Computed values

| Crystal | Symmetry | Case | Functional | Remark | Result |
|---|---|---|---|---|---|
| HfZrO4 | Cmmm | interstitial K, in the growth that favours it most, with chemical potentials relative to the elements of -0.03 eV for K | r²SCAN with HSE06 band edges | a lower state may be missing; the host itself is unstable; the chemical potentials are unsure; not checked against measurements | formation energy with Fermi level at valence band top (charge +1) 0.81 eV; formation energy with Fermi level in mid gap 3.46 eV |
| ordered GeSe<sub>0.75</sub>S<sub>0.25</sub> | P-1 | point defect K<sub>Ge</sub>, an ordered alloy, on the 2i site with 1 S + 2 Se neighbours at a mean 2.53 Å, with chemical potentials relative to the elements of 0 eV for K and 0 eV for Ge | r²SCAN+rVV10 with HSE06 band edges | not checked against measurements | formation energy with Fermi level at valence band top (charge -1) -1.29 eV; formation energy with Fermi level in mid gap -2.02 eV |
| ordered GeSe<sub>0.25</sub>S<sub>0.75</sub> | P-1 | point defect Sb<sub>S</sub>, ordered alloy, Wyckoff position 2i, coordinated by 3 Ge at a mean distance of 2.44 Å, growth conditions minimizing its formation energy, μ_Sb = 0 eV and μ_S = -0.6 eV referenced to the elemental phases | r²SCAN+rVV10 with HSE06 band edges | the defect may not keep this charge in a larger cell; not checked against measurements | formation energy with Fermi level at valence band top (charge +3) 1.51 eV; formation energy with Fermi level at valence band top (charge +2) 1.30 eV |
| dysprosium oxide (Dy<sub>2</sub>O<sub>3</sub>) | Ia-3 | point defect C<sub>O</sub>, Δμ_C = 0 eV, Δμ_O = 0 eV, relative to the elemental phases | r²SCAN with HSE06 band edges | an unsure finite-size correction; the guest's 4f shell is frozen; not checked against measurements | formation energy with Fermi level at valence band top (charge +6) -4.08 eV; formation energy with Fermi level at valence band top (charge +5) -2.02 eV |